formula & symmetry & case & method & cell length a [Å] & cell length b [Å] & unit-cell parameter c [Å] & density ρ [g/cm3] & avg. NN distance r_NN [Å] & minimum first-shell coordination distance d_min of Ti [Å] \\
\hline
Ti2BN & Cmcm & +1.5% uniaxial strain along [010] & r²SCAN & 3.127 & 17.38 & 3.005 & 4.903 & 1.969 & 2.028 \\